First-principles data

* rutile ruthenium dioxide: LDA density of states within about 0.4 eV of the Fermi energy 0.674 states/eV per atom
* Nb2WReSe8 [Pmm2]: HSE06+D3(BJ) density of states within about 0.4 eV of the Fermi energy 0.250 states/eV per atom, near-E_F spin polarization 12.84 %, highest spin magnetic moment among all atomic sites 0.372 Bohr magnetons
* Ti3IrCo2 [P4/mmm]: r2SCAN density of states within about 0.4 eV of the Fermi energy 0.704 states/eV per atom, near-E_F spin polarization 52.42 %, highest spin magnetic moment among all atomic sites 1.513 Bohr magnetons
* MnFe3Ni8 [F222], neutral Mn-on-Fe antisite (Mn_Fe) (next to 12 Ni), simulation box of 36 atoms: PBEsol density of states within about 0.4 eV of the Fermi energy 1.114 states/eV per atom, near-E_F spin polarization -22.77 %, net spin magnetisation per cell 47.74 Bohr magnetons, highest spin magnetic moment among all atomic sites 3.088 Bohr magnetons
* Ta3Nb3Pt2 [R32]: PBEsol density of states within about 0.4 eV of the Fermi energy 1.024 states/eV per atom
* Ti3Cr2Si3 [P63/mcm]: PBEsol (remark: doubtful: the average over energy may be far from the value at the Fermi level itself, and can even change the other way) density of states within about 0.4 eV of the Fermi energy 0.780 states/eV per atom
* BaPtSn3 [I4mm]: optB88-vdW density of states within about 0.4 eV of the Fermi energy 0.350 states/eV per atom
* CrPt9Cu2 [P4/mmm]: GAM density of states within about 0.4 eV of the Fermi energy 1.031 states/eV per atom, near-E_F spin polarization 18.82 %, highest spin magnetic moment among all atomic sites 2.926 Bohr magnetons